Calculated properties

According to DFT-HSE06, a neutral Cr monovacancy (V_Cr) in Ga3Cr (P42/mnm) (32-site supercell, μ_Ga at the Ga-rich limit) (remark: doubtful: it includes the strain energy of another functional's geometry) has an E_form of 1.88 eV.

According to DFT (LDA), a Ga substitutional on Mo (Ga_Mo) in molybdenite (MoS2) (P63/mmc) (site fraction 1/8) (remark: doubtful: it includes the strain energy of another functional's geometry) has a substitution energy of 5.04 eV.

At the HSEsol level, SnLi2I4 (C2/m) shows a calculated band gap of 2.42 eV.

According to r2SCAN+SOC, neutral H at an interstitial site (H_i) in InMoNb14 (P4/mmm) (32-site supercell) has a DOS within ~0.4 eV of EF of 0.988 states/eV per atom.

At the DFT-r2SCAN level, the (110) facet of CrMo4Ta3 (P4/mmm) (slab thickness = 6.7 Å) shows a DOS within ~0.2 eV of EF of 1.011 states/eV per atom.

According to HISS, the (11-20) facet of AlCr2C (R3m) (slab thickness = 5.6 Å) has a DOS within ~0.2 eV of EF of 0.131 states/eV per atom, an electron spin polarization in an energy window around EF of -39.08 % and a highest spin magnetic moment among all atomic sites of 2.843 Bohr magnetons.

At the DFT-PBEsol level, a Bi substitutional on Sb (Bi_Sb) in CuPt6Sb (Fm-3m) (site fraction 1/4) shows a substitution energy of 0.97 eV.

According to DFT-HSE06, the (11-20) surface of SrPtAs (P-6m2) (10.6 Å film) has a DOS within ~0.2 eV of EF of 0.303 states/eV per atom.